Calculated properties

DFT (PBEsol) predicts that ordered Ga0.25Al0.75P0.5Sb0.5 (Amm2) has a wavenumber of the lowest-lying optical phonon at the Brillouin zone centre (negative if imaginary) of 46.34 cm^-1.